DFT results

rhombohedral barium bismuth oxide, uniaxial [0001] strain of -0.8%; r²SCAN+D3(BJ); energy relative to the unstrained cell: 0.434 meV/atom; uniaxial stress, positive in tension: -1.066 GPa
Sr₃SeTe₂ [P3̄m1]; PBEsol; lowest optical phonon at the zone centre (negative if imaginary): 66.72 cm⁻¹; mean electronic relative permittivity: 6.032; mean linear thermal expansion coefficient at 300 K: 15.01 10⁻⁶/K; thermal expansion coefficient across the c axis at 300 K: 15.39 10⁻⁶/K; thermal expansion coefficient along the c axis at 300 K: 14.27 10⁻⁶/K; mean Grüneisen parameter at 300 K: 1.450